Calculated properties

With r2SCAN+rVV10, we obtain for zinc gallium tin arsenide (ZnGa2SnAs4) (space group I-4) a bulk modulus of 70 GPa.
Calculations on strontium cerium copper oxide (SrCeCu2O4) (space group C2/m) with r2SCAN+U yield a bulk modulus of 95 GPa.
Calculations on lithium gallium titanium oxide (LiGaTi2O6) (space group Cm) with r²SCAN yield a bulk modulus of 139 GPa.
With r²SCAN, we obtain for tantalum copper silicide (TaCuSi) (space group Pnma) a bulk modulus of 207 GPa.
With r2SCAN+rVV10, we obtain for lanthanum rhodium tin antimonide (LaRh4Sn3Sb9) (space group R3) a bulk modulus of 102 GPa.
Calculations on aluminum boride (Al3B8) (space group Fmmm) with GGA-PBEsol yield a bulk modulus of 184 GPa.
With r2SCAN+D4, we obtain for Si2OS3 (space group C2) a bulk modulus of 34 GPa.
With r²SCAN, we obtain for BaMgMn2O6 (space group P-31m) a bulk modulus of 107 GPa.
Calculations on copper gold tungsten telluride (CuAuWTe4) (space group I222) with r²SCAN yield a bulk modulus of 19 GPa.
With r2SCAN+U, we obtain for CuSiO3 (space group Pmma) a bulk modulus of 50 GPa.
With r²SCAN, we obtain for rock-salt InP a bulk modulus of 85 GPa. In the lab, it shows a bulk modulus of 130 GPa (6-coordinate, high-pressure phase).
Calculations on platinum aluminum oxide (Pt2AlO6) (space group P42/mnm) with r²SCAN yield a bulk modulus of 253 GPa.